r²SCAN+rVV10 run on clean W(110) surface, reaction MoCp2H2 → C10H11Mo* + H* (by C-H scission; MoCp2H2 = bis(cyclopentadienyl)dihydridomolybdenum) at a full inhibitor layer of bis(dimethylamino)dimethylsilane (bound by SiMe2(NMe2)2 → SiC4H12N* + C2H6N*; 1.3 per nm²), in-plane cell area 1.48 nm² (remark: an unconfirmed saddle; other bonds change too; the inhibitors move aside, over an unknown barrier) finished: C–H distance of the forming or breaking bond in the activated complex = 1.14 Å, H–W distance of the forming or breaking bond in the activated complex = 2.75 Å, C–W distance of the forming or breaking bond in the activated complex = 2.65 Å
GGA-PBEsol run on polar orthorhombic (Pca21) HfO2 with La on 6.25% of the cation sites, Ce on 3.12% of the cation sites and compensating vacancies on 1.56% of the O sites, stress-free, one quasi-random Hf29La2CeO63 cell (remark: not checked against measurements) finished: a lattice parameter = 5.262 Å, lattice parameter b = 5.056 Å, unit-cell edge c = 5.110 Å
rev-vdW-DF2 with spin-orbit coupling run on parallel-stacked MoSe₂-on-WSe₂ heterobilayer in the AbA CaC configuration, planes listed from the bottom, A/B/C for anions, layers strained to share one in-plane unit cell, doped via symmetric top and back gates, Fermi-Dirac smearing of 300 K, atomic coordinates frozen (remark: not checked against measurements) finished: layer-resolved hole fraction (layer 1 from the bottom, nh = 3×10¹³ cm⁻²) = 0.83, layer-resolved hole fraction (layer 2 from the bottom, nh = 3×10¹³ cm⁻²) = 0.17, layer-resolved hole fraction (layer 1 from the bottom, nh = 1×10¹³ cm⁻²) = 0.97, layer-resolved hole fraction (layer 2 from the bottom, nh = 1×10¹³ cm⁻²) = 0.03, layer-resolved hole fraction (layer 1 from the bottom, nh = 0.3×10¹³ cm⁻²) = 0.98, layer-resolved hole fraction (layer 2 from the bottom, nh = 0.3×10¹³ cm⁻²) = 0.02
r²SCAN run on amorphous 10:1:1 indium-gallium-zinc oxide, O atom (neighbours Zn at 1.91 Å (which has 4 O), In at 2.04 Å (5 O), In at 2.10 Å (5 O); 3.45 Å from the defect) at an O vacancy holding one H (charge -1; as H on metal; the missing O was bonded to 2 In and 1 Ga; nearest metals Ga at 2.0 Å, In at 2.7 Å, In at 3.0 Å, In at 3.1 Å and In at 3.4 Å) (remark: not checked against measurements; a learned potential made the glass; it may ionize in a larger cell; metals trap two of the electrons, and in HSE06 such forms are almost never as stable as charge +1; includes a lasting rearrangement of the glass; without the cell's charged background, about 0.2 eV higher per unit of positive charge; with the core hole its sign may differ) finished: O 1s XPS binding energy shift (initial-state approximation) referenced to the mean of all O sites in the defect-free film = -0.48 eV, initial-state ΔBE(O 1s) vs. the same atom without the defect = -0.84 eV
r²SCAN run on rock-salt HfN Σ3 (22-1)/(001)[1-10] asymmetric tilt grain boundary (remark: not checked against measurements; a lower structure may exist) finished: work of separation from the relaxed surface energies of the pristine crystal = 2.82 J m⁻²
LAK on r²SCAN geometries run on amorphous 2:1:1 indium-gallium-zinc oxide, Zn atom (bonded to 4 O; 3.32 Å from the defect) at interstitial H (charge -1; as H on metal; nearest metals Zn at 1.7 Å, In at 2.0 Å, Ga at 2.7 Å, In at 3.2 Å and In at 3.3 Å) (remark: such values missed their lab check; a learned potential made the glass; usually not the lowest form at this charge) finished: ⁶⁷Zn quadrupole coupling C_Q (eQV_zz/h) = 24.2 MHz
TASK run on Ga vacancy near the interface of amorphous SiO2 on amorphous InGaZnO4 (model 2), distance from interface 1 into the amorphous InGaZnO₄: 2.4 Å (remark: one site in one model; shallow levels aren't counted; the defect moves or rebonds away from this site; includes a wider rearrangement of the stack) finished: stable defect charge at EF − EV = 0, with EV that of a-InGaZnO₄ = 1 e, stable charge q with the Fermi energy at the amorphous InGaZnO₄ conduction-band edge = -3 e
DLPNO-CCSD(T)/CBS//B3LYP-D4 plus ωB97M-V/SMD solvation run on reaction H₂O + SiH₂(GeH₃)₂ → SiH₂(OH)(GeH₃) + GeH₄ in aqueous solution, 1 M undissociated species in pure water, implicit solvent only (remark: checked against only a few measurements) finished: ΔG_rxn at 25 °C = -54.7 kJ/mol